First-principles data

V3Ba2O9 in P2_1, substitutional bromine impurity at the vanadium site (Br(V)) (site 2 of 3), 1 in 6
functional: r2SCAN meta-GGA
net spin magnetization integrated over the cell: 2 Bohr magnetons
highest spin magnetic moment among all atomic sites: 0.833 Bohr magnetons

RhPd3La4 in Cm
functional: LAK
D(E) averaged from about 0.4 eV below to about 0.4 eV above EF: 0.662 states/eV per atom

HfS2Cl2 in C2/m, sheet, 1 layer
functional: rev-vdW-DF2
valence band maximum below the vacuum level: 6.35 eV

AlGa2ZnBa in I-4m2, neutral argon interstitial (Ar(i)), 25-atom cell, from the pure elements
functional: PET-OMat-S (machine-learned potential)
energy of formation: 4.31 eV

CuVO3 in Cm, (010) surface, 11.0 Å film
functional: r2SCAN meta-GGA
remark: doubtful: it includes the strain energy of another functional's geometry
E_surf: 0.95 J/m2

AgPt3La2Si4 in P-4m2, substitutional germanium impurity at the silicon site (Ge(Si)) (site 1 of 3), 25% Ge
functional: HSE06 hybrid DFT
D(E) averaged from about 0.4 eV below to about 0.4 eV above EF: 0.353 states/eV per atom

IrRh6Pd in P4/mmm, Cu substituting for Pd, 1 in 4
functional: r2SCAN meta-GGA
D(E) averaged from about 0.4 eV below to about 0.4 eV above EF: 1.239 states/eV per atom

Pd2LaSb2 in Cmme, substitutional yttrium impurity at the lanthanum site (Y(La)), 1 in 6
functional: GGA-PBEsol
D(E) averaged from about 0.4 eV below to about 0.4 eV above EF: 0.398 states/eV per atom

Rh4Zn3Sb in I4/mmm, Pb substituting for Sb, 1 in 4
functional: r2SCAN meta-GGA
D(E) averaged from about 0.4 eV below to about 0.4 eV above EF: 0.254 states/eV per atom

Y2PdGe in Amm2, (010) surface, 11.6 Å film
functional: r2SCAN+SOC
D(E) averaged from about 0.2 eV below to about 0.2 eV above EF: 0.645 states/eV per atom

(001) Ti2BN surface in Cmcm, 9.0 Å film
functional: HSE06 hybrid DFT
remark: doubtful: it includes the strain energy of another functional's geometry
E_surf: 2.99 J/m2

Sc2SiGeO7 in Imma
functional: OFR2
remark: doubtful: it includes the strain energy of another functional's geometry
E_mix (ref. Sc2Si2O7 and Sc2Ge2O7, both Fd-3m): 2.492 meV per atom